Formula & Symmetry & Case & Method & Remark & Result & measured \\
\hline
triclinic Cu3GeSi2O9 & P-1 & - & r2SCAN+U & - & calculated density 3.19 g/cc; energy relative to the most stable decomposition products 40 meV atom⁻¹ & - \\
triclinic Ba2NiGe2P5 & P-1 & - & DFT (r2SCAN) & - & ΔE_f -0.65 eV/atom & - \\
cubic MgHg3Te4 & P-43m & - & r2SCAN+rVV10 & - & calculated density 6.86 g/cc; energy relative to the most stable decomposition products 13 meV atom⁻¹; crystal binding energy relative to isolated atoms 2.12 eV/atom & - \\
tetragonal Mn2FeGa & I-4m2 & - & DFT (r2SCAN) & - & atomic volume 12.9 A^3/atom & - \\
Lu3Sc2Al3O12 garnet & - & - & DFT (r2SCAN) & - & magnetic moment 0.00 Bohr magnetons per atom & - \\
hexagonal HfTi2O5 & P63/mmc & - & r2SCAN+U & - & magnetic moment 0.00 Bohr magnetons per atom & - \\
rhombohedral CaVN2 & R-3m & - & DFT (r2SCAN) & - & magnetic moment 0.00 Bohr magnetons per atom & - \\
orthorhombic Si4C2ON2(100) surface & Pnma & - & DFT (r2SCAN) & - & ionization potential (IP) 6.82 eV & - \\
ZrNb2O5 & P-1 & - & DFT (r2SCAN) & - & atomic volume 13.6 A^3/atom & - \\
cubic Co2HfGe(210) surface & Fm-3m & - & DFT (r2SCAN) & - & workfunction 3.94 eV & - \\
monoclinic TiSn3O5 & P21/c & - & r2SCAN+rVV10 & - & energy relative to the most stable decomposition products 50 meV atom⁻¹ & - \\
hexagonal Sc2ZrTaN5 & P63/mmc & - & DFT (r2SCAN) & - & magnetic moment 0.00 Bohr magnetons per atom & - \\
Sn3Bi2 & I4/mmm & - & r2SCAN+rVV10 & - & ΔE_f 0.18 eV/atom & - \\
monoclinic Sc2NiCu(001) surface & P21/m & spin-restricted & DFT (r2SCAN) & - & surface energy σ 1.53 J m-2 & - \\
monoclinic ScOsO4 & P21/c & - & DFT (r2SCAN) & - & magnetic moment 0.00 Bohr magnetons per atom & - \\
ZrB & Pnma & - & DFT (r2SCAN) & - & atomic volume 13.6 A^3/atom & - \\
rhombohedral Ti15MnC13 & R3m & - & DFT-PBEsol & - & shear modulus 138 GPa; Young's modulus E 338 GPa & - \\
orthorhombic Ba2Ni2O5 & Aea2 & - & r2SCAN+U & - & largest local moment 1.81 Bohr magnetons; magnetization 0.00 T; energy gain of the FM state over the most stable alternative spin configuration -65 meV per magnetic atom & - \\
guanajuatite (Bi2Se3) & - & - & r2SCAN+D4 & - & calculated density 7.56 g/cc; energy relative to the most stable decomposition products 12 meV atom⁻¹ & Bi2Se3 (R-3m): density = 7.51 g/cm³ (298 K) \\
orthorhombic Mg2(SO4)S & Imma & - & r2SCAN+rVV10 & - & calculated density 2.58 g/cc; energy relative to the most stable decomposition products 131 meV atom⁻¹; crystal binding energy relative to isolated atoms 4.61 eV/atom & - \\
Cu2Hg2O5 & P42/m & - & r2SCAN+rVV10 & the magnetic order is undecided & largest local moment 0.07 Bohr magnetons; magnetization 0.00 T; unsigned degree of spin polarisation at E_F 30 %; energy gain of the FM state over the most stable alternative spin configuration 1 meV per magnetic atom & - \\
triclinic CuNiF7 & P-1 & - & r2SCANh & - & ΔE_f -1.58 eV/atom & - \\
monoclinic CaZnSnN2 & P21/m & - & DFT (r2SCAN) & - & atomic volume 14.7 A^3/atom & - \\
hexagonal Nb3SbS6 & P63/mcm & element: Sb & PET-MAD, harmonic, on a structure that the potential relaxed and DFT didn't & - & single-axis rms vibrational amplitude of antimony at 298 K with a machine learning interatomic potential 0.093 Å & - \\
rhombohedral Mn2Co2Si(01-15) surface & R-3m & - & DFT (r2SCAN) & - & workfunction 4.70 eV & - \\
SrTeF6 & Pna21 & - & DFT (r2SCAN) & - & magnetic moment 0.00 Bohr magnetons per atom & - \\
rhombohedral GaCrMoTe4 & R3m & - & r2SCAN+rVV10 & the magnetic order is undecided & largest local moment 3.45 Bohr magnetons; magnetization 0.20 T; unsigned degree of spin polarisation at E_F 93 %; energy gain of the FM state over the most stable alternative spin configuration 1 meV per magnetic atom & - \\
Fe2TiSi & Fm-3m & (311) surface, no spin & DFT (r2SCAN) & - & surface energy σ 3.68 J m-2 & - \\
monoclinic FeTe4 & P21/c & - & r2SCAN+rVV10 & - & largest local moment 2.06 Bohr magnetons; magnetization 0.00 T; unsigned degree of spin polarisation at E_F 0.00 %; energy gain of the FM state over the most stable alternative spin configuration -34 meV per magnetic atom & - \\
orthorhombic Sr8Ni4O15 & Pmmm & - & r2SCAN+U & the magnetic order is undecided & largest local moment 1.03 Bohr magnetons; magnetization 0.07 T; unsigned degree of spin polarisation at E_F 98 %; energy gain of the FM state over the most stable alternative spin configuration 2 meV per magnetic atom & - \\
tetragonal Ti3VN4 & I4/mmm & - & DFT (r2SCAN) & - & atomic volume 9.4 A^3/atom & - \\
Li2Ru2BAs2 & I4/mmm & - & DFT (r2SCAN) & - & atomic volume 15.3 A^3/atom & - \\